Simulation summary

Within r2SCAN+rVV10, the (010) Cd1 Se3 Zn2 surface (Cc, no. 9) is found to have a χ (semilocal DFT) of 4.36 eV and an ionization potential (semilocal DFT) of 5.92 eV.
Within DFT-r2SCAN, Ca5 Rh1 (Pnma, no. 62) (remark: with most of the surface rearranged) is found to have an elongation of the equilibrium crystal shape of 1.08, a flatness of the equilibrium crystal shape of 1.053, a relative area of the most exposed facet family in the Wulff construction of 41 %, a weighted surface energy of the Wulff shape of 0.57 J/m², an energy of formation of a 5 nm nanocrystal of -0.062 eV/atom and an equilibrium morphology sphericity of 0.95.
Within DFT-r2SCAN, o-ytterbium manganite is found to have a ρ of 8.50 g/cm³, an energy relative to competing phases of -37 meV/atom and a cohesive energy of 5.59 eV/atom.
Within DFT-PBEsol, O16 Sn7 W1 (Immm, no. 71) is found to have a ρ of 7.17 g/cm³, an energy relative to competing phases of 45 meV/atom and a N(E_F) of 0.14 per eV per atom.
ReFe15Pt40 (P1) was studied in DFT-r2SCAN, where its largest local moment equals 3.44 μ_B, its magnetization equals 0.87 T, its absolute DOS spin polarization at E_F equals 42 % and its energy change from FM to the most stable non-FM ordering equals 25 meV per magnetic atom.
Ga1 Ho1 (Pm-3m, no. 221) was studied in DFT-r2SCAN, where its ρ equals 8.85 g/cm³, its energy relative to competing phases equals 102 meV/atom and its N(E_F) equals 0.39 per eV per atom.
Cu2 Ge1 S4 Sr1 (P3121, no. 152) was studied in a calculation of effective masses (r2SCAN on HSE06's structure, without spin-orbit coupling), where its electron density-of-states effective mass equals 0.49 m_0, its density of states effective mass of holes m_dh equals 1.46 m_0, its ⟨m_h*⟩ equals 1.16 m_0, its minimum energy separation to the next conduction band for states near the CBM equals 0.44 eV, its smallest principal value of the conduction-band effective mass tensor equals 0.44 m_0 and its electron effective mass in the heaviest direction equals 0.44 m_0.
Be4 Cd1 Te5 (I-4m2, no. 119) was studied in the study of doping limits (r2SCAN+rVV10, against HSE06's band edges), where its upper limit of the Fermi level under n-type doping, measured down from the CBM equals 1.00 eV, its VBM-referenced Fermi energy at the hole-doping limit equals -0.83 eV and its lower of the n-type and p-type doping limits equals -0.83 eV.
Within DFT-r2SCAN, the (0001) C2 Hf1 Ta3 surface (P-3m1, no. 164) is found to have a work function φ of 4.82 eV.
Within DFT-PBEsol, LaRu3B2 (P6/mmm) is found to have a shear modulus G of 106 GPa and a Young modulus of 275 GPa.
Ag on Cu's site in Cu2ZnGeTeS3 (Cm) was studied in the study of a defect (r2SCAN, against HSE06's band edges), where its defect formation enthalpy at mid-gap E_F under the growth conditions most favourable to the defect equals 0.33 eV.
A neutral V_N center in Ba3 Mo1 N4 (Pbca, no. 61) (nitrogen chemical potential at its upper limit) was studied in DFT-r2SCAN, where its formation enthalpy equals 2.90 eV.
Within DFT-r2SCAN, Fe1 Ga8 Sc2 (P4/mmm, no. 123) is found to have a ρ of 6.47 g/cm³, an energy relative to competing phases of 3 meV/atom, a cohesive energy of 3.63 eV/atom and a N(E_F) of 0.30 per eV per atom.
Within DFT-r2SCAN, Mn1 Sb2 V1 (P-3m1, no. 164) (remark: with most of the surface rearranged) is found to have a weighted surface energy of the Wulff shape of 0.69 J/m², a relative area of the most exposed facet family in the Wulff construction of 89 %, a flatness of the equilibrium crystal shape of 1, an elongation of the equilibrium crystal shape of 1.251, an equilibrium morphology sphericity of 0.84 and an energy of formation of a 5 nm nanocrystal of -0.081 eV/atom.
The (211) surface of Ta3In (Pm-3n) was studied in DFT-r2SCAN (remark: on (211), with the saddle 0.81 eV below the gas), where its ΔE‡_diss from H2O(g) (r²SCAN) equals 0.00 eV.
A Mg_Bi center in Bi2 Ge3 O9 (P63/m, no. 176) was studied in r2SCAN, against HSE06's band edges, where its acceptor ionisation energy (E_A − E_V) equals 0.88 eV and its ionization energy of the deepest defect level, measured from the nearer band edge equals 0.88 eV.